DFT results

[r²SCAN] orthorhombic SrLaGa4 (Immm): optical dielectric constant (real part, 633 nm) = 0.36, imaginary part of the dielectric function at 633 nm = 13
[r²SCAN] tetragonal YAg8Zn4 (I4/mmm): N(EF) = 0.35 per eV per atom
[r²SCAN] monoclinic Mg2Pd2Al (C2/c): electric field gradient Vzz at Mg = 1.23 ×10²¹ V/m², asymmetry parameter η of the Mg EFG tensor = 0.69, unsigned quadrupole coupling constant (QCC) of Mg = 5.91 MHz, highest zero-field quadrupole resonance frequency of the Mg nuclei = 1.64 MHz, electric field gradient Vzz at Pd = -12.8 ×10²¹ V/m², asymmetry parameter η of the Pd EFG tensor = 0.22
[r²SCAN shifted to the HSE06 gap] monoclinic lithium dysprosium tungstate (P2/c): long-wavelength index of refraction = 2.08, electronic part of the relative permittivity (εel) = 4.32, n(589 nm) = 2.13, static electronic birefringence = 0.099, birefringence at a wavelength of 589 nm = 0.107, Abbe number (νd) = 31